DFT (PBE) gives hexagonal CaY6Ag (space group P-6m2, No. 187) an average volume per atom of 31.0 A^3/atom.
rVV10 gives monoclinic Ge2Si5C5 (space group Cm, No. 8) an average volume per atom of 16.0 A^3/atom.